[r2SCAN] tetragonal VPd₉Al₂ (space group P4/mmm): log-log slope of magnetic moment versus volume = 4.74, hydrostatic bulk modulus = 181 GPa
[r²SCAN+rVV10] C10H9N3OS (space group P-1): C24 = -0.7 GPa, C25 = 1.7 GPa, C26 = 0.4 GPa, C34 = 4.2 GPa, C35 = -6.1 GPa, C36 = 1.8 GPa
[r2SCAN] cubic TaMn₄Pt (space group F4̄3m): mass per unit volume = 12 g cm⁻³
[r2SCAN] tetragonal Sc₄Au₂O (space group I4/mmm): mean Bader atomic volume of scandium = 11.4 Å³, mean Bader atomic volume of gold = 35.8 Å³, mean Bader atomic volume of oxygen = 12.1 Å³